Calculated properties

Formula	System	Functional	Remark	Result
α-cristobalite SiO2(101) with 4.9 Si-CH3 per nm²	surface C atom (bonded to 3 H and Si; 0.5 Å below the surface's top heavy atom; one of 4 alike)	HSE06 ΔSCF on r²SCAN+rVV10 geometries	its lab check passed, but had no case like this	C 1s core-electron binding energy (CEBE) relative to vacuum after calibration to a single measured line 289.22 eV
clean β-Si3N4(0001) slab	C atom (bonded to 3 H and Al, and to Si of the surface; one of 2 alike) of intact adsorbed AlMe3, at a coverage of 0.67/nm²	HSE06 ΔSCF on r²SCAN+rVV10 geometries	its lab check passed, but had no case like this; the surface is metastable, as it has a lower form; at best metastable, as a reacted form is lower	EB(C 1s) (adsorbate-free surface E_vac = 0, calibrated to one experimental line) 290.33 eV
bare Ru(0001)	C atom (in C9H10O3Ru; bonded to O and Ru, and to 3 Ru of the surface) of reacted tricarbonyl(2,3-dimethylbutadiene)ruthenium (split into C8H10O2Ru (on Ru) and CO (on Ru)), coverage 0.99 per nm²	r²SCAN ΔSCF on r²SCAN+rVV10 geometries	its lab check passed, but had no case like this; other products may be lower	C 1s binding energy (referenced to the Fermi level, calibrated to one measured line) 285.12 eV
gaseous propane (C3H8)	C atom (bonded to 3 H and C; one of 2 alike), one molecule in free space	r²SCAN ΔSCF on r²SCAN+rVV10 geometries	-	C 1s core-electron binding energy (CEBE) relative to vacuum after calibration to a single measured line 290.53 eV; C 1s BE shift from C with 4 bonded H neighbors in CH4 vapor -0.31 eV; initial-state contribution to the carbon 1s chemical shift from carbon with 4 bonded hydrogen neighbours in CH4 vapour 0.15 eV; screening term in ΔEB(C 1s) relative to C bound to 4 H in CH4(g) -0.46 eV
OH-terminated amorphous Al2O3 (7.2 OH nm⁻²)	C atom (bonded to 3 H and C) of intact adsorbed EtSH, at a coverage of 0.90/nm²	PBEsol ΔSCF on r²SCAN+rVV10 geometries	its lab check passed, but had no case like this; one small patch, and a learned potential made the glass; the surface is metastable, as it has a lower form	EB(C 1s) (adsorbate-free surface E_vac = 0, calibrated to one experimental line) 290.18 eV
hydroxylated monoclinic HfO2(-111), with 2.3 terminal OH and 2.3 bridging OH per nm²	C atom (bonded to 3 H and C) of intact adsorbed EtCOOH, coverage 0.76 per nm²	HSE06 ΔSCF on r²SCAN+rVV10 geometries	its lab check passed, but had no case like this; at best metastable, as a reacted form is lower	EB(C 1s) (adsorbate-free surface E_vac = 0, calibrated to one experimental line) 290.41 eV
p(2×2) asymmetric-dimer reconstruction of clean Si(100)	C atom (in CO; bonded to O, and to Si of the surface) of reacted W(CO)6 (split into C5O5W (on Si) and CO (on Si)), at a coverage of 0.85/nm²	r²SCAN ΔSCF on r²SCAN+rVV10 geometries	its lab check passed, but had no case like this; other products may be lower; less sure, as electrons probably drifted into a level that the hole pulls down	EB(C 1s) (adsorbate-free surface E_vac = 0, calibrated to one experimental line) 291.74 eV
clean Rh(111) surface	C atom (in CH3In; bonded to 3 H and In) of reacted InMe3 (split into CH3In (on Rh) and 2 × CH3 (on Rh)), at a coverage of 1.01/nm²	PBEsol ΔSCF on r²SCAN+rVV10 geometries	its lab check passed, but had no case like this; other products may be lower; a charge-transfer final state, so the main line may lie higher	C 1s binding energy (referenced to the Fermi level, calibrated to one measured line) 283.82 eV
OH-terminated amorphous InGaZnO4 (6.9 OH nm⁻²)	C atom (bonded to 3 H and N; one of 6 alike) of intact adsorbed SiH(NMe2)3, at a coverage of 0.86/nm²	PBEsol ΔSCF on r²SCAN+rVV10 geometries	its lab check passed, but had no case like this; one small patch, and a learned potential made the glass; the surface is metastable, as it has a lower form; at best metastable, as a reacted form is lower	EB(C 1s) (adsorbate-free surface E_vac = 0, calibrated to one experimental line) 290.25 eV
gaseous pyridine	C atom (bonded to H and 2 C; the higher in binding energy of 2 such), one molecule in free space	HSE06 ΔSCF on r²SCAN+rVV10 geometries	-	C 1s core-electron binding energy (CEBE) relative to vacuum after calibration to a single measured line 291.06 eV; C 1s BE shift from C with 4 bonded H neighbors in CH4 vapor 0.22 eV
clean RuAl(110) surface	C atom (bonded to H, 2 C and Ru; one of 8 alike) of intact adsorbed RuCp2, at a coverage of 1.00/nm²	r²SCAN ΔSCF on r²SCAN+rVV10 geometries	its lab check passed, but had no case like this; at best metastable, as a reacted form is lower; the hole is probably overscreened in this small cell; a charge-transfer final state, so the main line may lie higher	C 1s binding energy (referenced to the Fermi level, calibrated to one measured line) 285.31 eV
clean W(110) surface	C atom (in C3H9Si; bonded to 3 H and Si, and to W of the surface; one of 2 alike) of the adsorbed product of the step SiMe3(NMe2) → SiMe3* + NMe2*, at a coverage of 0.88/nm²	PBEsol ΔSCF on r²SCAN+rVV10 geometries	its lab check passed, but had no case like this; the product may have lower forms	C 1s binding energy (referenced to the Fermi level, calibrated to one measured line) 284.02 eV
Mo(110)-(2×1) with 0.5 ML of O in threefold hollow sites	C atom (bonded to 3 H and In; C-In 2.22 Å) of intact adsorbed InMe3, at a coverage of 0.89/nm²	r²SCAN ΔSCF on r²SCAN+rVV10 geometries	its lab check passed, but had no case like this; at best metastable, as a reacted form is lower	C 1s binding energy (referenced to the Fermi level, calibrated to one measured line) 282.68 eV
gaseous bis(acetylacetonato)platinum (Pt(acac)2)	C atom (bonded to H and 2 C; one of 2 alike), one molecule in free space	RPBE ΔSCF on r²SCAN+rVV10 geometries	its lab check passed, but lacked some of these elements	C 1s core-electron binding energy (CEBE) relative to vacuum after calibration to a single measured line 289.44 eV; C 1s BE shift from C with 4 bonded H neighbors in CH4 vapor -1.40 eV
bare CoSi2(111) slab whose topmost trilayer is Si–Co–Si	C atom (in C2H5; bonded to 2 H and C, and to Si of the surface; one of 2 alike) of reacted AlEt3 (split into C2H5Al (on Co and Si) and 2 × C2H5 (on Si)), at a coverage of 0.91/nm²	r²SCAN ΔSCF on r²SCAN+rVV10 geometries	its lab check passed, but had no case like this; other products may be lower	C 1s binding energy (referenced to the Fermi level, calibrated to one measured line) 283.37 eV
pristine NiSi(010) in the Pnma setting with b as the smallest lattice parameter	C atom (in C2H6Al; bonded to 3 H and Al) of reacted AlMe3 (split into C2H6Al (on Ni and Si) and CH3 (on Si)), at a coverage of 0.89/nm²	r²SCAN ΔSCF on r²SCAN+rVV10 geometries	its lab check passed, but had no case like this; the thin slab distorts; the surface is metastable, as it has a lower form; other products may be lower	C 1s binding energy (referenced to the Fermi level, calibrated to one measured line) 283.25 eV
bare NiAl(110)	C atom (bonded to 3 H and N; one of 8 alike) of intact adsorbed Sn(NMe2)4, coverage 1.08 per nm²	r²SCAN ΔSCF on r²SCAN+rVV10 geometries	its lab check passed, but had no case like this; partly dissociated, with a bond stretched by over 18%	C 1s binding energy (referenced to the Fermi level, calibrated to one measured line) 285.18 eV
gaseous (1,5-cyclooctadiene)dimethylplatinum (PtMe2(cod))	C atom (bonded to H, 2 C and Pt; one of 4 alike), one molecule in free space	r²SCAN ΔSCF on r²SCAN+rVV10 geometries	its lab check passed, but lacked some of these elements	C 1s core-electron binding energy (CEBE) relative to vacuum after calibration to a single measured line 290.15 eV; C 1s BE shift from C with 4 bonded H neighbors in CH4 vapor -0.69 eV; initial-state contribution to the carbon 1s chemical shift from carbon with 4 bonded hydrogen neighbours in CH4 vapour 1.10 eV; screening term in ΔEB(C 1s) relative to C bound to 4 H in CH4(g) -1.79 eV
clean Ir(111) surface	C atom (bonded to H, 2 C and Hf; one of 5 alike) of intact adsorbed HfCp(NMe2)3, at a coverage of 0.98/nm²	r²SCAN ΔSCF on r²SCAN+rVV10 geometries	its lab check passed, but had no case like this; the hole is probably overscreened in this small cell; a charge-transfer final state, so the main line may lie higher	C 1s binding energy (referenced to the Fermi level, calibrated to one measured line) 285.06 eV
gaseous methoxo(methyl)bis(methylcyclopentadienyl)zirconium (Zr(MeCp)2Me(OMe))	C atom (bonded to H, 2 C and Zr; C-C 1.41 to 1.42 Å, C-Zr 2.56 Å; one of 4 alike), isolated molecule	PBEsol ΔSCF on r²SCAN+rVV10 geometries	its lab check passed, but lacked some of these elements	C 1s core-electron binding energy (CEBE) relative to vacuum after calibration to a single measured line 289.84 eV; C 1s BE shift from C with 4 bonded H neighbors in CH4 vapor -1.00 eV
hydroxylated monoclinic ZrO2 (-111) facet with 4.5 μ-OH groups per nm²	C atom (in C9H17N2Zr; bonded to 3 H and N; one of 4 alike) of the adsorbed product of the step O-H* + ZrCp(NMe2)3 → O-Zr(C5H5)(NMe2)2* + HNMe2, at a coverage of 0.75/nm²	r²SCAN ΔSCF on r²SCAN+rVV10 geometries	its lab check passed, but had no case like this; the product may have lower forms	EB(C 1s) (adsorbate-free surface E_vac = 0, calibrated to one experimental line) 290.01 eV
clean Cu(111) surface	C atom (bonded to 3 H and C) of intact adsorbed BuNH2, at a coverage of 1.14/nm²	PBEsol ΔSCF on r²SCAN+rVV10 geometries	its lab check passed, but had no case like this; the hole is probably overscreened in this small cell	C 1s binding energy (referenced to the Fermi level, calibrated to one measured line) 284.84 eV